Computed values

compound  space group  case  theory  remark  me* [m₀]
C17H15NO4  No. 1  (001) biaxial strain, ε = +2%  rVV10  doubtful  4.93